{"compound": "amorphous In-Ga-Zn oxide (In:Ga:Zn = 1:1:2)", "system": "O atom (neighbours Zn at 1.98 Å (which has 4 O), Zn at 1.99 Å (4 O), In at 2.18 Å (6 O), In at 2.18 Å (6 O)), defect-free, quenched sample 8, 1 eV broadening, energy scale calibrated to ZnO's measured peak", "method": "r2SCAN with a full core hole", "remark": "such values missed their lab check; a learned potential made the glass", "onset energy of the oxygen K-edge NEXAFS spectrum at the 0.25 Mb level [eV]": 532.00, "O K-edge XAS centroid (528–548 eV) [eV]": 538.59, "location of the 1st of 2 maxima in the O K-edge absorption cross-section [eV]": 533.5, "photon energy of O K-edge absorption peak 2 of 2 [eV]": 537.7}
{"compound": "bare Al(111)", "system": "ordered monolayer of the carboxylic acid C12H24O3 (R-COOH → RCOO* + ½ H2, R = 11-hydroxyundecyl)", "method": "rev-vdW-DF2", "remark": "not checked against measurements; a thicker slab binds a little more weakly; a small difference, which magnifies errors", "reaction energy ΔEr per molecule inserted into the monolayer (from 3.63 to 4.15 molecules/nm², negative if downhill) [eV]": -2.6, "reaction energy ΔEr per molecule inserted into the monolayer (from 4.15 to 4.84 molecules/nm², negative if downhill) [eV]": -2.7}
{"compound": "gallium arsenide", "system": "tungsten interstitial defect (W_{i}), charge +3, spin 3/2, about Td symmetry, nucleus: As with 4 Ga at 2.37 to 2.47 Å, 5.06 Å from the atom with the most spin, mean of 4 alike", "method": "DD-PBE0 on HSE06 geometries", "remark": "the isotropic part lacks core polarization", "isotropic part of the ⁷⁵As hyperfine interaction [MHz]": 8.08, "⁷⁵As anisotropic hyperfine constant b (A∥ = a + 2b) [MHz]": 2.60}
{"compound": "Zn at the coincidence interface of Cu(111) with C-terminated 3C-SiC(-1-1-1)", "system": "most stable site, one solute atom per 0.72 nm², matched at 13:9 surface cells, rotated by 13.9°, SiC strained by -1.4% and -1.4%", "method": "DFT-r2SCAN", "remark": "an idealized interface, with no sites tried inside the SiC", "minimum Zn-C distance from the solute [Å]": 2.30, "minimum Zn-Cu distance from the solute [Å]": 2.42, "minimum Zn-Si distance from the solute [Å]": 2.78, "Bader charge of solute Zn [e]": 0.54, "Voronoi polyhedral volume of the Zn solute atom [Å3]": 11.6}
{"compound": "an O vacancy in amorphous Ga-Zn oxide (Ga:Zn = 5:1)", "system": "mean over 7 sites with 2 Ga + 1 Zn around the O site, Fermi level at the conduction band minimum, against ½O2", "method": "DFT-HSE06", "remark": "a learned potential made the glass; not checked against measurements", "E_f (q = +2) [eV]": 4.92}
{"compound": "amorphous oxide with a metal composition of In:Ga:Zn = 3:1:1", "system": "O atom (bonded to 3 In and 1 Ga at 2.00 to 2.29 Å), quenched structure 5, no defects", "method": "LAK on r2SCAN geometries", "remark": "such values missed their lab check; a learned potential made the glass", "C_Q (e²qQ/h) of ¹⁷O [MHz]": 1.69}
{"compound": "α-cristobalite SiO2(101) with a single-silanol density of 4.9 nm⁻²", "system": "reaction O-SiH2(NEt2)* + H2O → O-SiH(NEt2)(OH)* + H2 (co-reactant's ligand exchange; following O-H* + SiH2(NEt2)2 → O-SiH2(NEt2)* + HNEt2; the grafted Si is bonded to one O of the surface), periodic cell with a 1.63 nm² cross section", "method": "transition-state theory on r2SCAN+rVV10", "remark": "this method missed its lab check on barriers; a higher saddle may lie on the way", "base-10 log of the elementary-step rate constant, in s⁻¹, from the adsorbed initial state at 300 °C": 0.0, "base-10 log of the elementary-step rate constant, in s⁻¹, from the adsorbed initial state at 400 °C": 1.7}
{"compound": "aluminum nitride", "system": "carbon-yttrium pair (C_{N}–Y_{Al}), charge +3, atom: Al with 4 N at 1.81 to 2.28 Å and 1 C at 1.99 Å, 2.0 Å from the defect", "method": "PBEsol ΔSCF on r2SCAN geometries", "remark": "such values missed their lab check, which had only other elements; an unsure alignment", "Al 2p binding energy shift with respect to the pristine bulk [eV]": 1.57}